Calculated properties

r2SCAN+U+rVV10 gives CsBaMn2I8 (No. 147) a sizes of spin moments (with spin-orbit coupling, Mn) of 4.42 μB and a net spin moment (with spin-orbit coupling) of 9.06 μB per formula unit.
r2SCAN predicts that Ca3Co4Si4 (No. 217) has a states at the Fermi level of 0.64 per eV per atom.
r2SCAN predicts that Mn4Fe2GeSi (No. 115) has a log moment slope with log volume of 1.28 and a hydrostatic bulk modulus of 113 GPa.
r2SCAN predicts that LaRhIrAs2 (No. 129) has an electrons per atom (filled shells, Ir 5d) of 7.9, a band centre from the Fermi level (filled shells, Ir 5d) of -3.36 eV, an electrons per atom (filled shells, As 4s) of 1.5, a band centre from the Fermi level (filled shells, As 4s) of -12.06 eV, an electrons per atom (filled shells, As 4p) of 3.4 and a band centre from the Fermi level (filled shells, As 4p) of -4.47 eV.